- monazite EuO4P: RPBE spin moment of Eu 6.14 μB